Computed values

With HSE06 ΔSCF, we obtain for an O atom (bonded to 1 Al at 1.78 Å and 2 Ga at 1.85 to 2.26 Å; 2.3 Å from the defect's centre; 0.2 Å into the amorphous Al2O3 from the interface) at a Ga dangling bond (backed by two As and one O) (charge -1; 0.2 Å into the GaAs from the interface) in a stack of Al2O3/GaAs(001) stack (Ga-terminated substrate) (remark: atoms' shifts narrowly missed their lab check; one small model of the interface; includes a wider rearrangement of the stack) an O 1s BE shift (reference: mean peak position inside the amorphous Al2O3, defect absent) of -1.91 eV. Calculations on an In dangling bond (backed by two As and one O) near the interface of HfO2 on In-terminated InAs(001) (0.3 Å into the InAs from interface 1, the upper cation-terminated (001) face of InAs against HfO2, total charge 0, reaction: In• + NH3 → In-NH2 + H) with RPBE (remark: one path at one site in one model; the released atom ends up bonded, not free; not checked against measurements) yield an ETS relative to neutral DB + NH3(g) of 2.62 eV and an energy of the reaction-path end point relative to the neutral dangling bond and NH3 at infinite separation of 1.81 eV. Calculations on an In atom (bonded to 5 O and 1 H; to 6 O without the defect; 2.17 Å from the defect) at an O vacancy holding two H (charge +2; as one H on metal and a hydroxyl; the missing O was bonded to 3 In and 1 Ga; nearest metals Ga at 2.0 Å, In at 2.1 Å, In at 2.2 Å, In at 2.4 Å and In at 3.6 Å) in In-Ga-O in the amorphous phase (In:Ga at. ratio 3:1) with LAK on r2SCAN geometries (remark: such values missed their lab check, which had only other elements; a learned potential made the glass) yield a ¹¹⁵In nuclear quadrupole coupling constant (C_Q) of 213 MHz. With PBEsol on r2SCAN+rVV10 geometries, we obtain for a Pca2_1 Hf0.5Zr0.5O2 (001) slab in vacuum (6 cation layers) (polar along c, alternating Hf/Zr cation planes, 26 Å² surface cell with 1 HCl added per face, faces named after the polarization direction as cut) (remark: not checked against measurements; the film left that phase as it relaxed, and what it became depends on the search; rough, as the bare film leaves this phase) an energy of adsorption on the initially bare film, per HCl (negative when energetically favoured) of -1.896 eV. With binary-encounter-Bethe (BEB) theory on Hartree-Fock orbitals with an ωB97M-V threshold, we obtain for gaseous Zr(OMe)4(NCMe) (name: (acetonitrile)tetramethoxozirconium) (remark: not checked against measurements) a Maxwellian electron-impact ionization rate coefficient at Te = 2 eV of 6e-16 m³/s, a Maxwellian electron-impact ionization rate coefficient at Te = 3 eV of 4.7e-15 m³/s, a Maxwellian electron-impact ionization rate coefficient at Te = 5 eV of 3.1e-14 m³/s and a Maxwellian electron-impact ionization rate coefficient at Te = 10 eV of 1.7e-13 m³/s. Calculations on C on O's site next to interstitial H in α-Al2O3 (space group R-3c) (net spin 0 μB at charge +1 and 1 μB at charge 0) with DFT-HSE06 yield a (+1/0) thermodynamic transition level above the valence band edge of 2.57 eV and a (+1/0) thermodynamic transition level below the conduction band edge of 5.55 eV. Calculations on B_i in zinc-blende silicon carbide (charge state +3) with r2SCAN + T-matrix (remark: not checked against measurements; the defect's scattering is probably a little low; a charged defect's resonance can depend on the cell's size) yield a ν_res, lowest resonant scattering frequency of phonons, sharp or broad, from phase shifts of 11 THz. Calculations on one impact of a neutral 35 eV Ar atom on a-Si3N4 with F and NH after structural rearrangement (θ = 0°, impact point 0.1 Å from the uppermost Si atom, impact parameter 0.69 Å to an F at +0.6 Å and 0.10 Å to an Si at −0.8 Å relative to the top, Ts = 0 K, at the instant of maximum projectile force) with PBEsol on r2SCAN geometries (remark: not checked against measurements; one trajectory, not a mean; a learned potential made the glass) yield an E_pot − E_pot(slab at rest, projectile at ∞) of 10.08 eV. With DFT-PBEsol, we obtain for a 6-atom Sb cluster on Pt(111) (lowest form found, unreacted with the surface) (remark: the same calculation in r2SCAN+rVV10 missed its lab check; a larger cell may hold a lower, longer shape) a per-atom dissociation energy of the supported cluster into isolated adatoms of -0.49 eV, a reaction energy for cluster(N) → cluster(N−1) + isolated adatom, all adsorbed of -0.77 eV, a per-atom atomization energy of the supported cluster, to free atoms and the bare surface of 4.65 eV, a binding energy relative to separate adsorbed clusters of 4 and 2 atoms (positive if bound) of -0.96 eV and a binding energy relative to separate adsorbed clusters of 3 and 3 atoms (positive if bound) of -1.17 eV. With dielectric-dependent r2SCAN hybrid on r2SCAN geometries, we obtain for Bi on P's site at the In core of the 30° Shockley partial in cubic InP (indium phosphide) (space group F-43m) (Burgers vector 1/6⟨112⟩, line along ⟨110⟩, glide plane (111), core structure: glide set, with its core atoms paired along the line, one defect per 16.7 Å of line) (remark: the same calculation in r2SCAN missed its lab check in Si) a binding energy to the dislocation in charge state 0 (positive = attractive) of 0.43 eV. Calculations on the (Hf_Al–Hf_Al) defect complex in AlN (aluminum nitride) (lowest-energy configuration for each charge state) with DFT-r2SCAN (remark: the spin is unsure; not checked against measurements) yield a (+1/0) thermodynamic transition level above the valence band edge of 3.83 eV, a pressure coefficient of ε(+1/0) − EV of 3 meV/GPa and a pressure coefficient of EC − ε(+1/0) of 39 meV/GPa. Calculations on the gas-phase proton-transfer reaction TiBr4 + CH3CH2OH → Ti(CH3CH2O)Br3 + HBr with ωB97M-V//ωB97X-D3(BJ) yield an Eckart tunneling correction factor for the highest transition state at 100 °C of 1.6, an Eckart tunneling correction factor for the highest transition state at 200 °C of 1.3, an Eckart tunneling correction factor for the highest transition state at 300 °C of 1.2 and an Eckart tunneling correction factor for the highest transition state at 400 °C of 1.2. Calculations on Au_i in GaAs (gallium arsenide) (charge state +1) with PBEsol (partly with r2SCAN force constants) + T-matrix (remark: not checked against measurements; the defect's scattering is probably a little low; a charged defect's resonance can depend on the cell's size; rough, as an atom is too loosely held to be harmonic) yield a ν_res, lowest resonant scattering frequency of phonons, sharp or broad, from phase shifts of 0.86 THz. With DFT-r2SCAN, we obtain for an O atom (bonded to 1 In and 3 Zn; 3.47 Å from the defect) at an O vacancy (charge +2; the missing O was bonded to 1 In and 3 Zn; nearest metals Zn at 1.8 Å, In at 2.5 Å, Zn at 2.5 Å, Zn at 2.6 Å and In at 3.3 Å) in In-Zn-O in the amorphous phase (In:Zn at. ratio 1:2) (remark: not checked against measurements; a learned potential made the glass; includes a lasting rearrangement of the glass; without the cell's charged background, about 0.2 eV higher per unit of positive charge; with the core hole its sign may differ) an initial-state ΔBE(O 1s) vs. the O mean in the defect-free film of 0.58 eV and a ΔEB(O 1s, initial state) with respect to the same site in the defect-free cell of -0.08 eV. With DFT-HSE06, we obtain for the (Zn_i–Cu_Zn) defect complex in ZnO (zinc oxide) (lowest-energy configuration for each charge state) (remark: not checked against measurements) a ΔEf (q = +1, EF = E_VBM) at a hydrostatic volume change ΔV/V0 = -1.5% of 222 meV, a ΔEf (q = +1, EF = E_VBM) at a hydrostatic volume change ΔV/V0 = +1.5% of -216 meV, a change in defect formation energy at -2% biaxial strain in the (001) plane for charge state +1, with the Fermi level at the VBM of 262 meV, a change in defect formation energy at +2% biaxial strain in the (001) plane for charge state +1, with the Fermi level at the VBM of -298 meV, a strain-induced shift in formation energy for the lowest-energy defect orientation, uniaxial stress along [100], -1% strain, q = +1, EF = E_VBM of 44 meV and a strain-induced shift in formation energy for the lowest-energy defect orientation, uniaxial stress along [100], +1% strain, q = +1, EF = E_VBM of -28 meV. Calculations on Ti(NMe2)4 adsorbed on Ge(100)-(2×1), with one OH and one H on each dimer, and every OH on the same side of the row (coverage 0.78 per nm², intact) with r2SCAN+rVV10 (remark: at best metastable, as a reacted form is lower in r2SCAN+rVV10) yield a net Bader charge of the adsorbate of 0.19 e and an adsorption-induced vacuum level shift of -0.51 eV. Calculations on a C atom (in C10H15Sr; bonded to 3 H and C; one of 5 alike) of reacted Sr(C5Me5)2 (split into C10H15Sr (on O) and C10H16 (with H from the slab, with no bond to the surface)) on α-cristobalite SiO2(101) surface with 4.9 single silanol groups per nm² (adsorbate coverage of 0.61 per nm²) with HSE06 ΔSCF on r2SCAN+rVV10 geometries (remark: its lab check passed, but had no case like this; other products may be lower) yield a C 1s binding energy (referenced to the vacuum level of the adsorbate-free surface, calibrated to one measured line) of 289.73 eV. Calculations on a lone Ti adatom on F/Si(111) with every first-layer Si atom bearing one F with rev-vdW-DF2 (remark: the same calculation in r2SCAN+rVV10 missed its lab check on metal adatoms; the adatom is metastable, as it's lower once it enters or rearranges the surface; an idealized termination) yield an energy of adsorption from the free atom (negative for stable adsorption) of -2.877 eV. With r2SCAN+rVV10, we obtain for an O adatom on Nb(100) (remark: not checked against measurements) an energy of adsorption from the free atom (negative for stable adsorption) of -8.100 eV. Calculations on the aqueous cleavage of the Si-O bond of SiF3-OSi(OH)3 (a cluster model of SiO2) by F⁻ (1 further explicit water, etchant at 1 mol/L, associative path) with ωB97M-V/C-PCM//B3LYP-D4 (remark: this method missed its lab check; with so few waters the separated reactants lie too high, so the etchant seems too reactive) yield a Gibbs free energy of association of the separated reactants into the reactant complex at 25 °C of -21.5 kJ/mol, a first transition-state free energy referenced to the reactants at infinite separation (silicon–fluorine bond formation, 25 °C) of -20.1 kJ/mol, a Gibbs free energy of the first intermediate (adduct) relative to the separated reactants at 25 °C of -77.3 kJ/mol, a Gibbs free energy of TS2 (Si–O bond formation) relative to the separated reactants at 25 °C of -56.0 kJ/mol, a Gibbs free energy of the second intermediate (adduct) relative to the separated reactants at 25 °C of -65.4 kJ/mol and a relative Gibbs energy of TS3 (Si-O scission and H transfer, 25 °C, separated reactants = 0) of -6.9 kJ/mol. With binary-encounter-Bethe (BEB) theory on G0W0 levels//ωB97X-D3(BJ), we obtain for gaseous VH(OEt)3 (name: triethoxohydridovanadium) (remark: not checked against measurements) a Maxwellian electron-impact ionization rate coefficient at Te = 2 eV of 5.4e-16 m³/s, a Maxwellian electron-impact ionization rate coefficient at Te = 3 eV of 4.7e-15 m³/s, a Maxwellian electron-impact ionization rate coefficient at Te = 5 eV of 3.2e-14 m³/s and a Maxwellian electron-impact ionization rate coefficient at Te = 10 eV of 1.8e-13 m³/s. With harmonic transition-state theory on rev-vdW-DF2, we obtain for the surface reaction (CH3)3CNH2* → CH3C(CH2)(CH3)NH2* + H* over Mo(110) in the presence of 2.3 adsorbed acac groups per nm² (1.75 nm² cell, acac: acetylacetonate) (remark: this method missed its lab check on clean surfaces' barriers; the layer has a lower arrangement that the search missed; any barrier to entering the layer is left out; may be too fast, as any rise to the separated fragments isn't counted) a common logarithm of the reaction probability per surface collision from the gas phase at 300 °C, layer blocking not included of -2.9. Calculations on a surface Hf atom (bonded to 6 O, and to F of the adsorbate; 1.2 Å below the adsorbate-free surface's top heavy atom) beside reacted MoF6 (split into F4Mo (on Hf and O) and 2 × F (on Hf)) on clean monoclinic HfO2(001) slab (adsorbate coverage of 0.95 per nm²) with HSE06 ΔSCF on r2SCAN+rVV10 geometries (remark: its lab check passed, but had no case like this; the surface is metastable, as it has a lower form; other products may be lower; less sure for a transition metal in a compound) yield a Hf 4f7/2 relative binding energy (substrate line set to zero) of 0.44 eV. With r2SCAN + Kubo-Greenwood on PBEsol geometries, we obtain for randomly placed Cu atoms on Co sites in cubic CoSi2 (cobalt disilicide) (space group Fm-3m) (Co-site fraction 17%, overall site fraction 5.8/100, no phonons, direction-averaged) (remark: the extrapolation to zero broadening is over 20% unsure) a residual resistivity ρ0 of 8.5 uOhm cm and a ρ_res/c (c = defect concentration) of 1.5 μΩ cm per % of sites. With rev-vdW-DF2, we obtain for the reaction Ti(CH3)2Cp2(g) + 6 Al(CH3)2Cl(g) + 13/2 H2(g) → Al3Ti(s) + 3 Al(CH3)Cl2(g) + 2 CpH(g) + 11 CH4(g) (remark: this method missed its lab check, putting depositions too far uphill) a ΔEel for the reaction of -6.53 eV, a Gibbs free energy change at 200 °C for gaseous reactants and products each at 1 bar of -6.29 eV, a Gibbs free energy change at 300 °C for gaseous reactants and products each at 1 bar of -6.43 eV and a Gibbs free energy change at 400 °C for gaseous reactants and products each at 1 bar of -6.53 eV. With LAK on r2SCAN geometries, we obtain for InAs:B (F-43m, N_B = 2.8×10²⁰ cm⁻³, 1.56% of In sites) (non-SOC calculation, ordered array of charge-neutral dopants, undoped r2SCAN+rVV10 cell parameters) (remark: not checked against measurements) a number of mobile carriers per dopant in the bands of the host of 0.00. With HISS + one-dimensional multiphonon theory with HSE06 coupling, we obtain for Hg on Ti's site in rutile TiO2 (space group P42/mnm) (net spin 1 μB at charge +1 and 0 μB at charge 0) (remark: one charge is never the lowest (negative U); depends on the cell's size; the host also self-traps holes; other routes probably dominate; such values missed their lab check badly, and real capture can be far faster) a hole capture cross section by direct multiphonon emission at 300 K for the defect in charge state 0 of 7.7e-19 cm². Calculations on a wurtzite AlN(0001) film sandwiched between two Pt(111) electrodes under short-circuit boundary conditions (8 cation planes thick, fcc Pt strained to fit the film, abrupt single-domain model, with 1 N removed and 1 O added for each outermost cation at its top interface, polarized toward the top interface) with RPBE on r2SCAN+rVV10 geometries (remark: not checked against measurements; an electrode reconstructed; an electrode reconstructed in the reference capacitor) yield a ΔΦBn (top interface, vs. stoichiometric interface) of -2.46 eV. Calculations on W on the Ti sublattice at the (131) twin in C54 TiSi2 (areal solute density 1.37 atoms/nm², lattice parameters ordered a < b < c) with LAK + Landauer transport (remark: the same calculation in r2SCAN missed its lab check on pure metals' clean boundaries; the solute hardly binds there; the solute's site lies off the boundary plane; may not be converged) yield a change in specific resistance relative to the clean grain boundary of 0.26 fΩ m², a resistance–area product (RA) of 2.17 fΩ m², a mean electron reflectivity of 57.7 % and an areal Landauer conductance of 0.2658 ×10¹⁵ S/m². With PBEsol on r2SCAN geometries, we obtain for an interstitial W impurity in hydrogenated silicon carbonitride dielectric (amorphous SiCN:H, [H] = 21 at.%) (charge +4, Fermi level at the gap centre, ⟨lowest-energy site⟩ averaged over the simulation cells) (remark: not checked against measurements; the glass is a bond-switching model; the guest binds to a flaw of the glass in some cells; the glass settled further in some cells) a heat of solution relative to bulk W of 6.74 eV and an incorporation energy relative to an isolated W atom of -2.41 eV. With ωB97X-D3(BJ), we obtain for the gas-phase protolysis InCp + PH3 → In(PH2) + CpH a newly formed In–P bond distance in product 1 of 2.57 angstrom, a first-product Mayer bond order for the newly created In–P bond of 0.94, a Hirshfeld partial charge on the In atom of the first product of 0.27 e, a H-C distance (new bond, second product) of 1.11 angstrom and a second-product Mayer bond order for the newly created H–C bond of 0.92. With r2SCAN-D4//ωB97X-D3(BJ), we obtain for the reactant complex of the gas-phase abstraction Al(CH3CH(CH3)O)(CH3)2 + Cl → Al(CH3CH(CH2)O)(CH3)2 + HCl (S = 1/2) (remark: not checked against measurements) an enthalpy relative to the separated reactants at 298 K of -217.8 kJ/mol.